Calculated properties

We ran TM on YbGa2Al2(100) surface (I4/mmm, no. 139) (t_film = 4.1 Å) (remark: doubtful: the cell isn't fully relaxed) and found that its γ_surf is 1.24 J/m2.
We ran HSE12s on SrCu2As2(100) surface (P4/nmm, no. 129) (t_film = 8.5 Å) (remark: doubtful: it includes the strain energy of another functional's geometry) and found that its γ_surf is 0.82 J/m2.
When LaAu4AgGa2(11-20) surface (R-3m, no. 166) (t_film = 6.7 Å) is calculated with GGA-PBEsol, the γ_surf is 0.92 J/m2.
When ordered AlP0.5As0.5(11-20) surface (P-6m2, no. 187) (t_film = 10.9 Å) is calculated with PBEsol+D3(BJ) (remark: doubtful: it includes the strain energy of another functional's geometry), the γ_surf is 1.49 J/m2.
When Cs2AuMnBr6(100) surface (I4/mmm, no. 139) (t_film = 15.4 Å) is calculated with HSE, the γ_surf is 0.08 J/m2.
When CaY2O2(101) surface (I4/mmm, no. 139) (t_film = 11.3 Å) is calculated with HSE (remark: doubtful: it includes the strain energy of another functional's geometry), the γ_surf is 0.76 J/m2.
When YbCuAs2(100) surface (P4/nmm, no. 129) (t_film = 9.7 Å) is calculated with HSEsol (remark: doubtful: it includes the strain energy of another functional's geometry), the γ_surf is 1.15 J/m2.
When the (010) surface of La2PdGe2 (C2/m) (8.8 Å film) is calculated with HSE (remark: doubtful: it includes the strain energy of another functional's geometry), the γ_surf is 1.20 J/m2.
We ran GGA-PBEsol on the (010) surface of NbMo5 (C2/m) (6.7 Å film) and found that its γ_surf is 3.15 J/m2.
When Ba5Bi2O2(010) surface (C2/m, no. 12) (t_film = 5.5 Å) is calculated with r²SCAN+D3(BJ)-ATM, the γ_surf is 0.49 J/m2.
When NaZrS2(11-20) surface (R-3m, no. 166) (t_film = 9.1 Å) is calculated with DFT-LDA (remark: doubtful: it includes the strain energy of another functional's geometry), the γ_surf is 0.87 J/m2.
We ran r²SCAN+SOC on Zr2Ta2WC5(100) surface (C2/m, no. 12) (t_film = 9.2 Å) (remark: doubtful: it includes the strain energy of another functional's geometry) and found that its γ_surf is 3.30 J/m2.
We ran N12 on the (110) surface of Mg2NbIr (F-43m) (9.0 Å film) (remark: doubtful: it includes the strain energy of another functional's geometry) and found that its γ_surf is 2.00 J/m2.
When Ru2PtNiAl4(110) surface (P4/mmm, no. 123) (t_film = 4.3 Å) is calculated with HSE (remark: doubtful: it includes the strain energy of another functional's geometry), the γ_surf is 2.26 J/m2.
We ran GGA-PBEsol on ordered In0.6Ga0.4As0.4Sb0.6(100) surface (I-4m2, no. 119) (t_film = 4.4 Å) and found that its γ_surf is 0.42 J/m2.
When VAlF5(001) surface (Immm, no. 71) (t_film = 3.8 Å) is calculated with r²SCAN+D3(BJ)-ATM (remark: doubtful: it includes the strain energy of another functional's geometry), the γ_surf is 1.27 J/m2.
We ran MS-PBEl on Au2Sb(11-20) surface (P63/mmc, no. 194) (t_film = 8.3 Å) (remark: doubtful: it includes the strain energy of another functional's geometry) and found that its γ_surf is 0.77 J/m2.
We ran r²SCAN on TaNb2Al9(110) surface (C2/m, no. 12) (t_film = 10.5 Å) and found that its γ_surf is 2.25 J/m2.
We ran r²SCAN on Au3Cu2In(010) surface (Cmmm, no. 65) (t_film = 19.4 Å) and found that its γ_surf is 0.82 J/m2.
We ran SevenNet-0 (machine-learned potential) on aluminum orthoniobate(110) surface (I41md, no. 109) (t_film = 9.1 Å) and found that its γ_surf is 0.83 J/m2.
When ordered AlP0.4As0.4Sb0.2(11-20) surface (R3m, no. 160) (t_film = 4.0 Å) is calculated with GGA-PBEsol, the γ_surf is 0.63 J/m2.
When ordered In0.25Ga0.75P0.25As0.75(11-20) surface (R3m, no. 160) (t_film = 6.1 Å) is calculated with HSEsol+SOC (remark: doubtful: it includes the strain energy of another functional's geometry), the γ_surf is 0.75 J/m2.
We ran r²SCAN on the (001) surface of BiGaO3 (P21/c) (15.1 Å film) and found that its γ_surf is 0.47 J/m2.
We ran GGA-PBEsol on the (001) surface of TaV5W6 (Immm) (13.0 Å film) and found that its γ_surf is 3.26 J/m2.
When the (010) surface of V5Co (Cmmm) (18.3 Å film) is calculated with HISS (remark: doubtful: it includes the strain energy of another functional's geometry), the γ_surf is 3.37 J/m2.
When the (110) surface of Y2NiF8 (C2/m) (16.5 Å film) is calculated with SOGGA (remark: doubtful: it includes the strain energy of another functional's geometry), the γ_surf is 1.02 J/m2.
We ran GGA-PBEsol on SrMg2Zn2In2(11-20) surface (R-3m, no. 166) (t_film = 11.5 Å) and found that its γ_surf is 0.80 J/m2.
We ran rev-vdW-DF2 on Nb2RhCo2(100) surface (P4/mbm, no. 127) (t_film = 13.5 Å) (remark: doubtful: it includes the strain energy of another functional's geometry) and found that its γ_surf is 2.95 J/m2.
We ran PET-MAD-S 1.6 (machine-learned potential) on K2BF6(010) surface (Cm, no. 8) (t_film = 10.4 Å) and found that its γ_surf is 0.18 J/m2.
We ran HSE on HfTaAu(100) surface (P4/nmm, no. 129) (t_film = 6.9 Å) (remark: doubtful: it includes the strain energy of another functional's geometry) and found that its γ_surf is 2.32 J/m2.
We ran r²SCAN on Rb2CuTaS4(100) surface (Fddd, no. 70) (t_film = 6.9 Å) and found that its γ_surf is 1.06 J/m2.
When V6Fe7(10-11) surface (R-3m, no. 166) (t_film = 11.8 Å) is calculated with GGA-PBEsol (remark: doubtful), the γ_surf is 3.24 J/m2.